Computed values

We ran PET-OMAD-S (machine-learned potential) on a neutral Ti antisite on the Ta site in Hf₂TiTaN [P4/mmm] (relative to the pure elements, supercell of 30 atoms) and found that its E_f is -0.14 eV. When a neutral S-on-Sn antisite (next to 3 S) in Sn2SSe [R3m] (28-atom cell, from the pure elements) is calculated with PET-MAD-S 1.6 (machine-learned potential) (remark: doubtful: it includes the strain energy of another functional's geometry), the E_f is 1.05 eV. We ran AM05 on a neutral missing Sn atom (site 3 of 3) in Sn₅Ge₁₁ [P-4m2] (32-atom host supercell, Sn-rich regime) (remark: doubtful: it includes the strain energy of another functional's geometry) and found that its E_f is 1.51 eV. We ran r2SCAN+SOC on a neutral Al-on-Zn antisite in PtZn2Al [P63/mmc] (32-atom cell, from the pure elements) (remark: doubtful: it includes the strain energy of another functional's geometry) and found that its E_f is -0.55 eV. When a neutral missing N atom in Nb₃N₂ [R-3c] (40-atom host supercell, Nb-rich regime) is calculated with PET-OMat-S (machine-learned potential), the E_f is -0.09 eV. We ran DFT (PBEsol) on a neutral O vacancy (site 1 of 6) in Ta2NbVO10 [Amm2] (28-atom cell, from the pure elements) and found that its E_f is 4.43 eV. When a neutral Cu-on-Al antisite in Pt3AgCu2Al2 [Pmmm] (32-atom cell, from the pure elements) is calculated with MACE-MPA-0 (machine-learned potential), the E_f is 1.44 eV. When a neutral native S interstitial in Zn₇S₆Se [Cm] (relative to the pure elements, supercell of 28 atoms) is calculated with hybrid DFT (HSE06) (remark: doubtful: it includes the strain energy of another functional's geometry), the E_f is 2.46 eV. We ran DFT (r2SCAN) on a neutral missing Fe atom in Sr₃Fe₂GaO₉ [P-3m1] (relative to the pure elements, supercell of 45 atoms) and found that its E_f is 7.98 eV. We ran PET-OMat-S (machine-learned potential) on a neutral Lu vacancy in LuF3 [Pm-3m] (32-atom cell, Lu-rich) and found that its E_f is 19.65 eV. We ran DFT (LDA) on a neutral missing S atom (next to 3 Mo) in WMo₃S₂Te₆ [Cm] (relative to the pure elements, supercell of 24 atoms) (remark: doubtful: it includes the strain energy of another functional's geometry) and found that its E_f is 4.13 eV. We ran r2SCAN+D3(BJ)-ATM on neutral H at an interstitial site in Hg₂Zn₂Se₃Te [P-4m2] (relative to the pure elements, supercell of 32 atoms) (remark: doubtful: it includes the strain energy of another functional's geometry) and found that its E_f is 1.44 eV.